| formula | space group | system | method | calculated electronic band gap [eV] |
|---|---|---|---|---|
| ordered MoS0.5Te1.5 | No. 12 | - | HSE | 0.95 |
| Rh3CuZn2 | - | (010) film, about 13 Å thick ({110} on the underlying cubic axes), with Ni for the outermost Cu | GGA-PBEsol | 0.00 |
| TaPd3 | Pmmn | (001) surface, 9.7 Å film | HSE | 0.00 |
| Ge5Si | No. 11 | (010) facet, slab thickness 6.0 Å, H-passivated | HISS | 2.38 |